DFT results

Calculations on a Ga atom (bonded to 4 O; 2.34 Å from the defect) at interstitial H (charge +1; as a hydroxyl; nearest metals Ga at 2.3 Å, Ga at 2.5 Å, Ga at 2.6 Å, In at 2.8 Å and In at 2.9 Å) in a-In-Ga-O (cation ratio In:Ga = 1:2) with HSE06 on r2SCAN geometries (remark: such values missed their lab check; a learned potential made the glass) yield a ⁷¹Ga quadrupolar coupling constant C_Q of 27.8 MHz. With r2SCAN meta-GGA, we obtain for a Ga atom (bonded to 4 O; 3.89 Å from the defect) at an O vacancy (charge +2; the missing O was bonded to 3 Ga; nearest metals Ga at 1.9 Å, Ga at 2.2 Å, Ga at 2.3 Å, Ga at 3.0 Å and Ga at 3.5 Å) in amorphous Ga-Zn oxide (Ga:Zn = 5:1) (remark: such values missed their lab check; a learned potential made the glass; the sign means little, as η is near 1) a ⁷¹Ga quadrupolar coupling constant C_Q of 16.3 MHz and an EFG tensor asymmetry of 0.96.